First-principles data

Within r²SCAN, Sc7Si2Te2 (space group Imm2) is found to have a density of 4.26 g/cm3, a decomposition energy (negative if stable) of 35 meV per atom, an E_coh of 4.69 eV atom⁻¹ and a total DOS at the Fermi energy of 0.62 per eV per atom.
Within r²SCAN, GdPt2Ga2 (space group P4/nmm) is found to have a density of 12.36 g/cm3, a decomposition energy (negative if stable) of -27 meV per atom, an E_coh of 5.23 eV atom⁻¹ and a total DOS at the Fermi energy of 0.54 per eV per atom.